Calculated properties

compound; space group; theory; result
ZrAg4Zn5; P4/mmm, no. 123; r2SCAN; "average Bader volume of Zr 16.6 Å^3; average Bader volume of Ag 18.0 Å^3; average Bader volume of Zn 14.5 Å^3"
AcCuCl4; I41/a; r2SCAN+rVV10; "average Bader volume of Cu 13.8 Å^3; average Bader volume of Ac 23.3 Å^3; average Bader volume of Cl 28.5 Å^3"
Sc2MoFe3; P63/mmc; r2SCAN; "average Bader volume of Sc 11.1 Å^3; average Bader volume of Mo 20.7 Å^3; average Bader volume of Fe 16.5 Å^3"
Ag3Cr(NH3)6(CN)6·2H2O; P-1; r2SCAN+rVV10; "average Bader volume of Ag 24.0 Å^3; average Bader volume of Cr 8.3 Å^3; average Bader volume of C 12.9 Å^3; average Bader volume of O 17.2 Å^3; average Bader volume of N 16.9 Å^3; average Bader volume of H 3.0 Å^3"
Y6PtI10; P-1, no. 2; r2SCAN+rVV10; "average Bader volume of Y 16.8 Å^3; average Bader volume of Pt 41.7 Å^3; average Bader volume of I 48.1 Å^3"
RbNbSe3; Cmc21, no. 36; r2SCAN+rVV10; "average Bader volume of Rb 27.4 Å^3; average Bader volume of Nb 13.5 Å^3; average Bader volume of Se 33.6 Å^3"
SrCaMgSbAs; Cmc21, no. 36; r2SCAN+rVV10; "average Bader volume of Sr 20.8 Å^3; average Bader volume of Ca 16.4 Å^3; average Bader volume of Mg 7.6 Å^3; average Bader volume of Sb 52.3 Å^3; average Bader volume of As 50.2 Å^3"
Fe3Ir; P2/m, no. 10; r2SCAN; "average Bader volume of Fe 11.1 Å^3; average Bader volume of Ir 17.9 Å^3"
VFe2Al5; I4/mmm, no. 139; r2SCAN; "average Bader volume of V 14.9 Å^3; average Bader volume of Fe 16.8 Å^3; average Bader volume of Al 12.1 Å^3"
Na2UTe2O10; C2/m, no. 12; r2SCAN; "average Bader volume of Na 9.0 Å^3; average Bader volume of U 14.1 Å^3; average Bader volume of Te 9.1 Å^3; average Bader volume of O 15.9 Å^3"
Ca2Zn2In; Immm, no. 71; r2SCAN; "average Bader volume of Ca 15.9 Å^3; average Bader volume of Zn 26.6 Å^3; average Bader volume of In 35.9 Å^3"
Cs5PTe; P4/mmm; r2SCAN+rVV10; "average Bader volume of Cs 40.6 Å^3; average Bader volume of P 49.9 Å^3; average Bader volume of Te 63.6 Å^3"